Calculated properties

| Compound | Symmetry | System | Theory | Result |
|---|---|---|---|---|
| BaInP | - | (100) film, about 8 Å thick (on the ordered crystal's own axes), with Ca for the outermost Ba | PBEsol | mean distance to the nearest neighbour 2.619 Å; height between the outermost atoms 5.612 Å; distance from a replaced site to the nearest atom of the rest of the film 2.674 Å |
| KNO<sub>2</sub> | P2<sub>1</sub>/c, monoclinic | (001) face, 10.1 Å film | HSE12s | ionization potential 6.47 eV |
| Pd<sub>3</sub>PtSr<sub>2</sub>Si<sub>4</sub> | C222, orthorhombic | neutral Pd vacancy defect (4-fold site), 30-atom cell | PBEsol | density of states within about 0.4 eV of the Fermi level 0.462 states/eV per atom |
| CaSn2O3 | Pnma | - | rVV10 | hole mass (harmonic mean over directions) 1.348 m_e; shear modulus (Hill average) 17.05 GPa; Young's modulus (Hill average) 43.13 GPa; Poisson's ratio (Hill average) 0.265 |